Formula; Symmetry; Case; Method; Remark; Surface energy [J/m2]
(010) GaIn2AsSb2 surface; Imm2; thickness t = 6.7 Å; PBEsol; doubtful: it includes the strain energy of another functional's geometry; 0.54
(110) rocksalt LiCl surface; Fm-3m; thickness t = 3.6 Å; PBE+D3(BJ); doubtful: it includes the strain energy of another functional's geometry; 0.41